Computed values

1.4 µm of Al3GaAs3P, doped to 1e15 cm⁻³ was studied in golden-rule ionisation rates on PBE orbitals with energies matched to HSE06, where its electrons' ionisation threshold equals 3.50 eV.